First-principles data

According to r2SCAN+rVV10, Gd_Hf at the 180° domain wall on (110) in polar orthorhombic HfO₂ (space group Pca2_1) (tetragonal sense reversed at the wall, polar layers in step, q = -1, defect at (0, 0, 0) of the non-polar parent cell, 73 Å²/defect of wall, moving wall with O passing the cation plane) (remark: not checked against measurements; depends on the cell's width; uncorrected for its images' field, which can attract the wall) has a highest overall climb for the wall to pass the defect (easier direction) of 0.324 eV and a highest overall climb for the wall to pass the defect (harder direction) of 0.382 eV. According to r2SCAN on r2SCAN+rVV10 geometries, the O interstitial at the 180° ferroelectric domain wall on (100) in Pca2₁-Hf₀.₅Zr₀.₅O₂ (tetragonal order reversed, polar layers in registry, cation planes alternating along the c axis, q = -2 e, defect site (0, 0, 0.5) referred to the non-polar parent cell, 1 defect / 51 Å² of wall, O-through-cation-plane wall motion) (remark: not checked against measurements; the extra O can hold its layer partly reversed; the wall slides freely from some places; a well on the path isn't counted; uncorrected for its images' field, which can attract the wall) has a highest overall climb for the wall to pass the defect (easier direction) of 0.493 eV and a highest overall climb for the wall to pass the defect (harder direction) of 0.540 eV. According to PBEsol on r2SCAN+rVV10 geometries, the Hf-on-Ti substitution at the (101) wall between head-to-tail 90° domains in tetragonal PbTiO₃ (defect of charge 0 located at (0.5, 0.5, 0.5) in the paraelectric parent cell, one per 89 Å² of wall area) (remark: not checked against measurements; a lower bound) has a highest overall climb for the wall to pass the defect (easier direction) of 0.166 eV, a highest overall climb for the wall to pass the defect (harder direction) of 0.167 eV and a barrier for the same area of wall without the defect of 0.047 eV.